* pristine am-InGaZnO<sub>4</sub> surface, surface In atom (bonded to 3 O, and to N of the adsorbate; 0.7 Å below the adsorbate-free surface's top heavy atom) beside intact adsorbed SiH3(NiPr2), coverage 0.86 per nm²: PBEsol ΔSCF on r2SCAN+rVV10 geometries (remark: its lab check passed, but had no case like this; one small patch, and a learned potential made the glass; partly dissociated, with a bond stretched by over 18%; its calibration, in a metal, may not carry over; at best metastable, as a reacted form is lower; a bond of the surface opens) In 3d5/2 BE (vs. E<sub>vac</sub> of the adsorbate-free surface, one-point calibration to experiment) 450.82 eV